{"compound": "BaHgSe2", "space_group": "Pmc21, #26", "method": "r²SCAN+rVV10", "density [g/cm³]": 6.55, "energy above competing phases [meV/atom]": 20, "cohesive energy [eV/atom]": 3.44}
{"compound": "La2Lu2IrAu3", "space_group": "Pmm2, #25", "system": "spin-paired calculation", "method": "DFT (r2SCAN)", "density [g/cm³]": 12.08, "cohesive energy [eV/atom]": 5.14, "states at Fermi level [per eV per atom]": 0.632}
{"compound": "Eu2SbI", "space_group": "R-3m, #166", "method": "r²SCAN+rVV10", "density [g/cm³]": 6.35, "energy above competing phases [meV/atom]": 3, "cohesive energy [eV/atom]": 3.78, "states at Fermi level [per eV per atom]": 0.21}
{"compound": "CaLaNi8C2", "space_group": "P6/mmm", "method": "DFT (r2SCAN)", "density [g/cm³]": 7.58, "energy above competing phases [meV/atom]": 14, "cohesive energy [eV/atom]": 5.07, "states at Fermi level [per eV per atom]": 0.65}
{"compound": "ScPtSi", "space_group": "P-6m2, #187", "method": "DFT (r2SCAN)", "density [g/cm³]": 8.92, "cohesive energy [eV/atom]": 5.99, "states at Fermi level [per eV per atom]": 0.34}
{"compound": "CeRe3B2", "space_group": "P6/mmm, #191", "method": "DFT (r2SCAN)", "density [g/cm³]": 14.32, "energy above competing phases [meV/atom]": 162, "cohesive energy [eV/atom]": 6.70, "states at Fermi level [per eV per atom]": 0.98}
{"compound": "Pt2SBr2", "space_group": "P6222", "method": "DFT (PBE)", "density [g/cm³]": 6.95, "energy above competing phases [meV/atom]": 91, "cohesive energy [eV/atom]": 3.60}
{"compound": "MgTiRh2", "space_group": "Fm-3m, #225", "method": "DFT (r2SCAN)", "density [g/cm³]": 7.97, "energy above competing phases [meV/atom]": 10, "cohesive energy [eV/atom]": 5.15, "states at Fermi level [per eV per atom]": 0.14}